Task: estimate the r²SCAN+rVV10 result for the etch step (*Ge)2GeI2 → the surface without it + GeI2(g) (GeI2 leaving; once the site has reacted with 1 HI) on Ge(100)-(2×1), with one H on each dimer atom (1.28 nm² cell) (remark: the saddle may be that of another motion).
Answer: Ge-Ge distance at the transition state (a bond that the reaction breaks, shorter of two) 3.46 Å and Ge-Ge distance at the transition state (a bond that the reaction breaks, longer of two) 5.10 Å